formula & case & functional & remark & result \\
\hline
Si(001)-(2×1) with H on the surrounding sites and one subsurface C atom right under the reaction site & reaction Ge2H6(g) → GeH3* + GeH3* (dissociative adsorption) at the two atoms of one dimer (bare Si and bare Si), 2.36 nm² supercell & HSE06-D3(BJ)//r2SCAN+rVV10 & not checked against measurements & adsorption energy before reaction (negative if bound) -0.74 eV; reaction energy (from the separated reactants to the product) -2.93 eV \\
Si(001)-(2×1):Cl with a single Ge atom directly beneath the reaction site & reaction SiH4(g) + Cl* → H* + SiH3Cl(g) (exchange with a surface group; the two bonds swap partners) at a surface Si atom, 2.36 nm² supercell & r2SCAN+rVV10 & not checked against measurements & adsorption energy before reaction (negative if bound) -0.13 eV; reaction energy (from the separated reactants to the separated products) 0.00 eV; reaction energy (from the separated reactants to the adsorbed products, before desorption) 0.08 eV \\
Si(111), with one H on each top Si atom & etch step (*Si)GeH2(OH) + H2O(g) → *SiH + GeH2(OH)2(g) (H2O breaking the last Ge-Si back bond), 1.15 nm² cell & HSE06-D3(BJ)//r2SCAN+rVV10 & not checked against measurements; the reference surface relaxed to a lower form & adsorption energy before reaction (negative if bound) -0.35 eV; reaction energy (from the separated reactants to the separated products) 0.34 eV; reaction energy (from the separated reactants to the adsorbed products, before desorption) 0.09 eV; desorption energy of the gaseous product 0.25 eV \\
α-cristobalite SiO$_{2}$ cut along the (101) plane and hydroxylated to 4.9 Q³ Si–OH groups per nm² & etch step (*O)3Si(OCH3) + HF(g) → (*O)2SiF(OCH3) + *OH (HF breaking the Si-O back bond), cell area 1.63 nm² & HSE06-D3(BJ)//r2SCAN+rVV10 with a ωB97M-V cluster correction & not checked against measurements & adsorption energy before reaction (negative if bound) -0.69 eV; reaction energy (from the separated reactants to the product) 0.35 eV \\